Computed values

PET-OMat-S (machine-learned potential) predicts that Co6 Ge6 Hf1 in P6/mmm (under biaxial strain of -1.2% in the (0001) plane) has an energy relative to the unstrained cell of 4.256 meV/atom and a mean in-plane stress, positive in tension of -4.449 GPa. GFN1-xTB (tight binding) gives GeTi3O8 in P312 (-4.5% uniaxial strain along [0001]) a mean electron effective mass of 2.27 electron masses.